6-cation-layer α-Al2O3(11-20) slab (corundum, R-3c) in vacuum, planes indexed using lattice constants 4.8, 4.8, 13.0 Å, after adsorption of 2 HCl on each face of the 36 Å² cell | r2SCAN+rVV10 (remark: not checked against measurements) | in-plane surface stress τ in the direction of the 5.12 Å cell vector (positive in tension) -3.91 N/m | tension-positive surface stress at right angles to the cell's 5.12 Å side -0.30 N/m | shear surface stress abs(f12) (axis 1 along the 5.12 Å lattice vector) 1.42 N/m
free-standing (100)-cut slab of Pbca TiO2 (brookite) containing 6 layers of metal atoms, planes indexed using lattice constants 9.2, 5.4, 5.1 Å, after adsorption of 1 H2O on each face of the 28 Å² cell | r2SCAN+rVV10 (remark: not checked against measurements) | in-plane surface stress τ in the direction of the 5.12 Å cell vector (positive in tension) -3.21 N/m | tension-positive surface stress at right angles to the cell's 5.12 Å side -0.51 N/m | shear surface stress abs(f12) (axis 1 along the 5.12 Å lattice vector) 0.35 N/m